At the GGA-PBEsol level, TiTaNiAu (P4mm) shows a lowest optical phonon frequency at Γ (imaginary shown as negative) of 110.7 1/cm.